formula, space group, theory, calculated VBM–CBM gap [eV]
Ga5BAs6, Pmm2, PBEsol, 0.51